Q: What does HSE06 on r2SCAN geometries give for a Zn atom (bonded to 4 O; 2.72 Å from the defect) at an O vacancy holding two H (charge +2; as one H on metal and a hydroxyl; the missing O was bonded to 1 In, 1 Ga and 1 Zn; nearest metals Zn at 1.9 Å, In at 2.1 Å, Ga at 2.7 Å, Zn at 3.4 Å and Zn at 3.4 Å) in InGaZnO4 (amorphous, low density, 5.53 g/cm³) (remark: such values missed their lab check; a learned potential made the glass)?
A: The quadrupole coupling C_Q of ⁶⁷Zn is 28.1 MHz.

Task: estimate the LAK on r2SCAN geometries result for a Zn atom (bonded to 4 O; 3.26 Å from the defect) at an O vacancy (charge +2; the missing O was bonded to 2 In and 1 Zn; nearest metals In at 2.0 Å, In at 2.1 Å, Zn at 2.8 Å, Zn at 3.3 Å and Zn at 3.5 Å) in amorphous In-Zn oxide (In:Zn = 1:1) (remark: such values missed their lab check; a learned potential made the glass; the sign means little, as η is near 1).
Answer: quadrupole coupling C_Q of ⁶⁷Zn 18.0 MHz

Task: estimate the HSE06 on r2SCAN geometries result for a Zn atom (bonded to 5 O; 2.57 Å from the defect) at an O vacancy holding two H (charge +2; as one H on metal and a hydroxyl; the missing O was bonded to 2 In and 2 Ga; nearest metals Ga at 1.8 Å, Ga at 2.2 Å, In at 2.4 Å, In at 2.5 Å and Zn at 3.5 Å) in non-crystalline In–Ga–Zn oxide with [In]:[Ga]:[Zn] = 4:2:3 (remark: such values missed their lab check; a learned potential made the glass).
Answer: quadrupole coupling C_Q of ⁶⁷Zn 22.1 MHz

Task: estimate the DFT-r2SCAN result for a Zn atom (bonded to 4 O; 3.05 Å from the defect) at interstitial H (charge +1; as a hydroxyl; nearest metals Zn at 2.2 Å, Zn at 2.5 Å, Zn at 2.5 Å, In at 2.7 Å and Zn at 3.1 Å) in non-crystalline In–Ga–Zn oxide with [In]:[Ga]:[Zn] = 1:1:2 (remark: such values missed their lab check; a learned potential made the glass; the sign means little, as η is near 1).
Answer: quadrupole coupling C_Q of ⁶⁷Zn 15.3 MHz and field-gradient asymmetry η 0.96

Q: What does DFT-r2SCAN give for a Zn atom (bonded to 4 O at 1.91 to 2.14 Å) in non-crystalline In–Ga–Zn oxide with [In]:[Ga]:[Zn] = 1:3:2 (defect-free quenched configuration #5) (remark: such values missed their lab check; a learned potential made the glass)?
A: The quadrupole coupling C_Q of ⁶⁷Zn is 30.1 MHz and the field-gradient asymmetry η is 0.14.

Q: What does HSE06 on r2SCAN geometries give for a Zn atom (bonded to 3 O; 2.81 Å from the defect) at an O vacancy (charge 0; the missing O was bonded to 1 Ga and 2 Zn; nearest metals Ga at 1.6 Å, Zn at 1.7 Å, Zn at 2.4 Å, Zn at 2.8 Å and Zn at 2.8 Å) in non-crystalline Ga-Zn oxide of metal composition Ga:Zn = 1:5 (remark: such values missed their lab check; a learned potential made the glass)?
A: The quadrupole coupling C_Q of ⁶⁷Zn is 50.0 MHz.

Q: What does HSE06 on r2SCAN geometries give for a Zn atom (bonded to 4 O; 3.41 Å from the defect) at an O vacancy holding two H (charge 0; as two H on metals; the missing O was bonded to 3 In and 1 Ga; nearest metals Ga at 1.9 Å, In at 2.3 Å, In at 2.6 Å, In at 2.6 Å and Ga at 3.3 Å) in non-crystalline In–Ga–Zn oxide with [In]:[Ga]:[Zn] = 2:1:2 (remark: such values missed their lab check; a learned potential made the glass)?
A: The quadrupole coupling C_Q of ⁶⁷Zn is 22.0 MHz.

Task: estimate the LAK on r2SCAN geometries result for a Zn atom (bonded to 4 O; 3.87 Å from the defect) at an O vacancy holding one H (charge +1; as H on metal; the missing O was bonded to 1 Ga and 2 Zn; nearest metals Ga at 1.7 Å, Zn at 1.9 Å, Zn at 2.9 Å, Ga at 3.4 Å and Zn at 3.4 Å) in non-crystalline In–Ga–Zn oxide with [In]:[Ga]:[Zn] = 1:1:4 (remark: such values missed their lab check; a learned potential made the glass).
Answer: quadrupole coupling C_Q of ⁶⁷Zn -20.1 MHz

Q: What does LAK on r2SCAN geometries give for a Zn atom (bonded to 4 O at 1.91 to 2.00 Å) in non-crystalline Ga-Zn oxide of metal composition Ga:Zn = 1:2 (defect-free quenched configuration #2) (remark: such values missed their lab check; a learned potential made the glass)?
A: The quadrupole coupling C_Q of ⁶⁷Zn is -16.9 MHz.

Q: What does HSE06 on r2SCAN geometries give for a Zn atom (bonded to 4 O; 3.82 Å from the defect) at an O vacancy (charge 0; the missing O was bonded to 1 In and 3 Zn; nearest metals Zn at 1.7 Å, In at 1.9 Å, Zn at 1.9 Å, Zn at 2.2 Å and Zn at 3.0 Å) in non-crystalline In-Zn oxide of metal composition In:Zn = 1:3 (remark: such values missed their lab check; a learned potential made the glass; it may ionize in a larger cell)?
A: The quadrupole coupling C_Q of ⁶⁷Zn is -21.8 MHz.

Task: estimate the HSE06 on r2SCAN geometries result for a Zn atom (bonded to 5 O at 2.02 to 2.12 Å) in non-crystalline In–Ga–Zn oxide with [In]:[Ga]:[Zn] = 3:1:2 (defect-free quenched configuration #4) (remark: such values missed their lab check; a learned potential made the glass).
Answer: quadrupole coupling C_Q of ⁶⁷Zn -18.3 MHz

Task: estimate the DFT-r2SCAN result for a Zn atom (bonded to 4 O; 3.74 Å from the defect) at an O vacancy holding two H (charge 0; as two H on metals; the missing O was bonded to 3 In and 1 Ga; nearest metals Ga at 1.9 Å, In at 2.3 Å, In at 2.3 Å, In at 2.4 Å and In at 3.5 Å) in amorphous In-Ga-Zn oxide (In:Ga:Zn = 5:1:3) (remark: such values missed their lab check; a learned potential made the glass; the sign means little, as η is near 1).
Answer: quadrupole coupling C_Q of ⁶⁷Zn 15.5 MHz and field-gradient asymmetry η 0.91

Q: What does HSE06 on r2SCAN geometries give for a Zn atom (bonded to 4 O; 2.35 Å from the defect) at interstitial H (charge -1; as a hydroxyl; nearest metals Zn at 2.4 Å, Zn at 2.4 Å, Zn at 2.6 Å, Zn at 2.7 Å and In at 2.7 Å) in non-crystalline In–Ga–Zn oxide with [In]:[Ga]:[Zn] = 1:3:6 (remark: such values missed their lab check; a learned potential made the glass; it may ionize in a larger cell; metals trap two of the electrons, and in HSE06 such forms are almost never as stable as charge +1)?
A: The quadrupole coupling C_Q of ⁶⁷Zn is 10.4 MHz.

Task: estimate the LAK on r2SCAN geometries result for a Zn atom (neighbours O at 1.84, 1.87 and 1.92 Å; nearest metal Zn at 2.89 Å; 2.66 Å from the defect) at an O vacancy (charge +2; the missing O was bonded to 3 In and 2 Zn; nearest metals In at 2.5 Å, In at 2.5 Å, Zn at 2.5 Å, In at 2.6 Å and Zn at 2.7 Å) in non-crystalline In-Zn oxide of metal composition In:Zn = 1:5 (remark: such values missed their lab check; a learned potential made the glass).
Answer: quadrupole coupling C_Q of ⁶⁷Zn 59.7 MHz and field-gradient asymmetry η 0.30

Q: What does LAK on r2SCAN geometries give for a Zn atom (with a share of the trapped electrons; neighbours O at 1.97, 2.02 and 2.22 Å; nearest metal Ga at 2.44 Å; 2.02 Å from the defect) at an O vacancy holding one H (charge -1; as H on metal; the missing O was bonded to 3 Ga; nearest metals Ga at 1.4 Å, Zn at 2.0 Å, Ga at 2.3 Å, Zn at 3.0 Å and Ga at 3.2 Å) in non-crystalline In–Ga–Zn oxide with [In]:[Ga]:[Zn] = 1:2:1 (remark: such values missed their lab check; a learned potential made the glass; metals trap two of the electrons, and in HSE06 such forms are almost never as stable as charge +1; the sign means little, as η is near 1)?
A: The quadrupole coupling C_Q of ⁶⁷Zn is -29.6 MHz and the field-gradient asymmetry η is 0.89.

Task: estimate the LAK on r2SCAN geometries result for a Zn atom (bonded to 4 O at 1.93 to 2.04 Å) in amorphous In-Ga-Zn oxide (In:Ga:Zn = 5:1:6) (defect-free, quenched sample 4) (remark: such values missed their lab check; a learned potential made the glass).
Answer: quadrupole coupling C_Q of ⁶⁷Zn -20.0 MHz

Task: estimate the LAK on r2SCAN geometries result for a Zn atom (bonded to 4 O; 3.98 Å from the defect) at an O vacancy holding one H (charge +1; as H on metal; the missing O was bonded to 4 In; nearest metals In at 2.0 Å, In at 2.3 Å, In at 2.5 Å, In at 2.7 Å and In at 3.6 Å) in amorphous In-Ga-Zn oxide (In:Ga:Zn = 2:1:1) (remark: such values missed their lab check; a learned potential made the glass).
Answer: quadrupole coupling C_Q of ⁶⁷Zn 18.6 MHz

Q: What does LAK on r2SCAN geometries give for a Zn atom (bonded to 4 O; 2.10 Å from the defect) at an O vacancy (charge +2; the missing O was bonded to 1 In, 1 Ga and 2 Zn; nearest metals Zn at 2.1 Å, Zn at 2.1 Å, In at 2.4 Å, Ga at 2.6 Å and In at 3.0 Å) in non-crystalline In–Ga–Zn oxide with [In]:[Ga]:[Zn] = 2:1:3 (remark: such values missed their lab check; a learned potential made the glass)?
A: The quadrupole coupling C_Q of ⁶⁷Zn is 21.5 MHz.